Simulation summary

orthorhombic intermetallic LaAu(001) surface (space group No. 62) (slab thickness = 11.8 Å) was studied in SCAN+rVV10, where its density of states N(E) averaged over approximately E_F ± 0.2 eV equals 1.025 states/eV per atom.
tetragonal intermetallic SrMgZnGa₂(100) surface (space group No. 119) (slab thickness = 4.4 Å) was studied in HSE12s (remark: doubtful), where its density of states N(E) averaged over approximately E_F ± 0.2 eV equals 0.352 states/eV per atom.